DFT results

r²SCAN run on Nb₃Rh [Pm-3n, No. 223], (110) surface, Nb-terminated, with Nb and Rh beneath finished: WF = 3.99 eV
r²SCAN run on MgGa₂ [P6₃/mmc, No. 194], (0001) surface, Ga-terminated, with Ga beneath finished: WF = 4.18 eV